## Ta2WTiC4 (Cmmm)
r2SCAN+SOC results
electronic density of states near the Fermi level (within about 0.4 eV): 0.319 states/eV per atom